Calculations on Sn4Si3GeO16 [Imm2, No. 44] with PBE (remark: doubtful: the cell and its end members may not have kept one structure) yield a formation energy referenced to the Immm phases of SnGeO4 and SnSiO4 of -5.397 meV per atom.